Compound, Symmetry, Case, Method, Remark, Substitution energy E_sub [eV]
K4SnO4, No. 2, "sodium on the potassium site (site 4 of 4), 1 of 16 replaced", r2SCAN, -, 0.18
1T-HfTe2, -, "strontium on the hafnium site, 1 of 9 replaced", PET-OMat-S (machine-learned potential), doubtful: it includes the strain energy of another functional's geometry, 0.42
TiNb8, No. 139, "molybdenum on the niobium site (next to 6 Nb and 2 Ti), 1 of 24 replaced", r2SCAN, -, -0.26
ScRhTe, F-43m, "Pd substituting for Rh, 1 in 8", PBEsol, -, 0.89
Hf7C3, R-3m, "Nb substituting for Hf (site 2 of 4), 1 in 28", r2SCAN+D3(BJ), -, 0.48
Sr4PdZn3, No. 25, "gold on the zinc site (site 3 of 3), 1 of 12 replaced", vdW-DF3-opt1, doubtful: it includes the strain energy of another functional's geometry, -1.22
Ca3V2O8, No. 12, "palladium on the calcium site (site 1 of 2), 1 of 12 replaced", PBEsol, doubtful: the cell's symmetry or starting geometry may have kept it from a lower structure, 7.75
TiHf2NbTe8, P1, "Se substituting for Te (site 8 of 8), 1 in 16", PET-OMAD-S (machine-learned potential), doubtful: it includes the strain energy of another functional's geometry, -0.68
Ag2HgGeTe4, No. 82, "thallium on the mercury site, 1 of 4 replaced", r2SCAN+D3(BJ), -, 0.49
rock-salt ZrN, No. 225, "tantalum on the zirconium site, 1 of 27 replaced", LDA, doubtful: it includes the strain energy of another functional's geometry, 1.75
stannite Cu2HgSiTe4, No. 121, "bromine on the tellurium site, 1 of 16 replaced", PBEsol, doubtful, 0.37
Ca3ZnN, No. 221, "oxygen on the nitrogen site, 1 of 8 replaced", PBEsol, doubtful, -3.63
CaCu6O8, No. 225, "nitrogen on the oxygen site, 1 of 32 replaced", WC, doubtful: it includes the strain energy of another functional's geometry, 2.97
Ba2AuO2Cl, No. 166, "bromine on the chlorine site, 1 of 7 replaced", MACE-MPA-0 (machine-learned potential), -, 0.41
Ag4HgGe2S7, No. 9, "gold on the silver site (site 2 of 4), 1 of 8 replaced", AM05, doubtful: it includes the strain energy of another functional's geometry, 0.32
AgAlTe2, No. 122, "sulfur on the tellurium site, 1 of 16 replaced", r2SCAN, -, -0.70
MgNiP, No. 194, "sulfur on the phosphorus site, 1 of 8 replaced", r2SCAN, -, -0.46
monoclinic LaTaO4, P21/c, "Si substituting for O (site 4 of 4), 1 in 16", PBEsol, -, 7.59
Cd7HgSe7Te, P3m1, "Ga substituting for Cd (site 1 of 7), 1 in 21", r2SCAN, -, 0.96
In3Te4, No. 166, "aluminum on the indium site (site 1 of 2), 1 of 12 replaced", optPBE-vdW, -, -0.08
GaAlNP, P-4m2, "O substituting for N, 1 in 8", r2SCAN, -, -1.79
Zr2TiVN4, No. 160, "chromium on the vanadium site, 1 of 4 replaced", HSE06, doubtful: the cell isn't fully relaxed, -1.67
Mn5Si3, No. 193, "gallium on the silicon site, 1 of 12 replaced", HSE06, doubtful: it includes the strain energy of another functional's geometry, -25.32
Sc3NiGa2Al3, No. 157, "cadmium on the gallium site, 1 of 6 replaced", mBEEF, doubtful: it includes the strain energy of another functional's geometry, 1.19